bare θ-TaN(0001), ending in Ta, surface Ta atom (bonded to 3 N, and to 2 O and Cl of the adsorbate; level with the adsorbate-free surface's top heavy atom) beside reacted MoO2Cl2 (split into ClMo (on Ta), 2 × O (on Ta) and Cl (on Ta)), surface coverage 1.12 nm⁻² by RPBE ΔSCF on r2SCAN+rVV10 geometries (remark: its lab check passed, but had no case like this; the surface is metastable, as it has a lower form; other products may be lower) → Ta 4f7/2 chemical shift referenced to the substrate's own Ta 4f7/2 line 0.01 eV